YAg2AsO4 (P2/m) / MACE-MPA-0 (machine-learned potential) / enthalpy of formation: -1.40 eV per atom
NiCo5Cr2 (I4/mmm) / r2SCAN+rVV10 / enthalpy of formation: 0.24 eV per atom
ordered ZrCuSi0.75Ge0.25 (Pm) / TM (remark: doubtful: it includes the strain energy of another functional's geometry) / enthalpy of formation: -0.76 eV per atom
Ni7Ge (P-6m2) / rVV10 / enthalpy of formation: -0.07 eV per atom
PbHg4SSe4 (R3m) / hybrid DFT (HSE06) (remark: doubtful: it includes the strain energy of another functional's geometry) / enthalpy of formation: -0.17 eV per atom
Na2H4InO4Br (P4/nmm) / SevenNet-l3i5+D3(BJ) (machine-learned potential) / enthalpy of formation: -1.38 eV per atom
ordered Hf1.5Zr0.5SiTe (P3m1) / MS-B86bl / enthalpy of formation: -0.76 eV per atom
NbWPd8 (P4/m) / DFT (r2SCAN) / enthalpy of formation: -0.23 eV per atom
ordered Sr2Sn0.5Ge0.5O4 (Cmmm) / MS0 (remark: doubtful: it includes the strain energy of another functional's geometry) / enthalpy of formation: -2.60 eV per atom
CdPd2 (C2/m) / hybrid DFT (HSE06) / enthalpy of formation: -0.48 eV per atom
IrFe2Rh6Ti3 (C2/m) / PET-OMat-S (machine-learned potential) / enthalpy of formation: -0.54 eV per atom
B4PAsSb2 (Pmm2) / hybrid DFT (HSE06) (remark: doubtful: it includes the strain energy of another functional's geometry) / enthalpy of formation: 0.11 eV per atom